With Tersoff (force field), we obtain for Ge5 Si1 in #156 (under biaxial strain of +1.5% in the (11-20) plane) a strain energy of 5.460 meV per atom and a mean in-plane normal stress in the tension-positive convention of 2.565 GPa.